DFT results

With PET-OMat-S (machine-learned potential), we obtain for V3C2F [P-4m2] (+2.4% biaxial strain in the (001) plane) an atomic volume of 11.4 Å^3/atom. Calculations on rhombohedral ordered In0.5Ga0.5Se [R3m, rhombohedral] with PBE+D4 yield an atomic volume of 26.8 Å^3/atom. With r²SCAN, we obtain for hexagonal ThRu3Si2 [P6/mmm, hexagonal] (+3% biaxial strain in the (11-20) plane) an atomic volume of 16.9 Å^3/atom. Calculations on trigonal Zr3Mo3CN5 [P3m1, trigonal] with MACE-MPA-0 (machine-learned potential) yield a frequency of the lowest Γ-point optical mode (negative values denote imaginary frequencies) of -113.1 cm⁻¹. In experiments on BN (phase not stated), the static permittivity is 7.1. Calculations on w-BN [P63mc] with PBEsol yield a static εr of 6.7. With PBEsol, we obtain for In5AlP6 [Cm] a shortest P nearest-neighbour distance of 2.379 angstrom and a first-shell P bond distance (max.) of 2.564 angstrom. With mBJ, we obtain for orthorhombic SnGeO3 [Amm2, orthorhombic] an orientationally averaged effective hole mass (harmonic average) of 1.394 m_e. Calculations on tetragonal Ba2NbTiO6 [P4/mmm, tetragonal] with PBEsol yield a density of states within about 0.2 eV of the Fermi energy of 0.198 states/eV per atom.